DFT results

- a free-standing (011) film of 6 cation layers cut from polar orthorhombic (Pca21) ZrO2, polar axis c, with 3 H2O taken up on each face and 1 × (H⁺ taken off on the positive face and H⁺ added on the negative face) per 38 Å² cell: one-shot HSE06 on r²SCAN+rVV10 orbitals and geometries (remark: not checked against measurements; rough, as the bare film leaves this phase) cumulative H2O adsorption energy per cell on the initially bare film (negative if energetically favoured) -5.474 eV
- a free-standing (011) film of 12 cation layers cut from polar orthorhombic (Pca21) Hf0.5Zr0.5O2, polar axis c, Hf and Zr in alternate planes, 1×2 cell, with 1 × (O²⁻ added on the positive face and O²⁻ taken off on the negative face) per 75 Å² cell: r²SCAN+rVV10 (remark: not checked against measurements; rough, as the bare film leaves this phase) reaction energy per pair of charges placed on the surfaces, relative to the clean slab (negative if favourable) 0.706 eV
- freestanding polar orthorhombic (Pmn2_1) HfO2 (101) slab with 6 cation layers, Miller indices based on a 3.4 × 5.1 × 3.8 Å unit cell, F⁻ adsorption on the positive face and F-for-O substitution on the negative face, 1 of each per 26 Å² surface cell: r²SCAN+rVV10 (remark: not checked against measurements; includes the effect of the field from its faces' net charge; it may have no barrier to the lower form; rough, as the bare film leaves this phase; only metastable) ΔE per added surface charge pair vs. the bare slab (HF consumed, H2O released, ΔE < 0 is favorable) -0.597 eV